Simulation summary

DFT (PBEsol) gives arsenic on the ruthenium site (AsRu) in B2 RuSi (sublattice concentration 1/16) a density of states within about 0.4 eV of the Fermi energy of 0.235 states/eV per atom. r²SCAN-L gives Ca1 Cu1 O2 [P4/mmm] a density of states within about 0.4 eV of the Fermi energy of 0.184 states/eV per atom. DFT (PBEsol) gives tantalum on the hafnium site (TaHf) in Hf₂InC MAX phase (Ta doping level: 25%) a density of states within about 0.4 eV of the Fermi energy of 0.316 states/eV per atom. HISS predicts that a neutral molybdenum vacancy defect (VMo) (14-fold site) in Cr3 Mo4 [P6/mmm] (28-atom host supercell) has a density of states within about 0.4 eV of the Fermi energy of 0.562 states/eV per atom. HSE06 hybrid DFT gives Cu1 V5 [P2/m] a density of states within about 0.4 eV of the Fermi energy of 0.685 states/eV per atom. HSE06 hybrid DFT gives Pb substituting for Cr (14-fold site) in Cr [Pm-3n] (1 in 32) a density of states within about 0.4 eV of the Fermi energy of 0.474 states/eV per atom. DFT (PBEsol) gives N1 Zr3 [R3̄c] a density of states within about 0.4 eV of the Fermi energy of 0.790 states/eV per atom. r²SCAN+SOC predicts that zirconium on the lanthanum site (ZrLa) in Al6 Ir1 La1 [P4/mmm] (sublattice concentration 1/4) has a density of states within about 0.4 eV of the Fermi energy of 0.314 states/eV per atom. OFR2 predicts that a neutral platinum vacancy defect (VPt) in Co2 Pt1 Te4 [Fd3̄m] (28-atom host supercell) has a density of states within about 0.4 eV of the Fermi energy of 0.470 states/eV per atom. HSE03 predicts that lead on the magnesium site (PbMg) in Mg1 Pd2 Y1 [P4/mmm] (sublattice concentration 1/8) has a density of states within about 0.4 eV of the Fermi energy of 0.372 states/eV per atom. DFT (PBEsol) gives Ir substituting for Ni in L12 PtNi3 [Pm-3m] (1 in 24) a density of states within about 0.4 eV of the Fermi energy of 1.543 states/eV per atom, a spin polarisation of the electronic states near the Fermi level of -41.77 % and a highest spin moment of any atom of 0.748 μB. HSE06 hybrid DFT gives a neutral Pt vacancy (site 3 of 3) in Pt5AgZn6 [Cmmm] (36-atom cell) a density of states within about 0.4 eV of the Fermi energy of 0.184 states/eV per atom. HSEsol predicts that In substituting for Zr in ZrSi2 [C2/c] (1 in 10) has a density of states within about 0.4 eV of the Fermi energy of 0.245 states/eV per atom. r2SCAN meta-GGA predicts that Ge substituting for As (8-fold site) in Zr3Ti4As4 [Immm] (25% Ge) has a density of states within about 0.4 eV of the Fermi energy of 0.664 states/eV per atom. DFT (PBEsol) gives a neutral Pd vacancy (site 1 of 3) in FePd3 [I4/mmm] (32-atom cell) a density of states within about 0.4 eV of the Fermi energy of 0.875 states/eV per atom, a spin polarisation of the electronic states near the Fermi level of -40.27 %, a total spin moment ms of the cell of 33.37 μB and a highest spin moment of any atom of 3.314 μB. vdW-DF-cx gives Mg1 Rh3 Ti2 [P4/mmm] a density of states within about 0.4 eV of the Fermi energy of 0.785 states/eV per atom.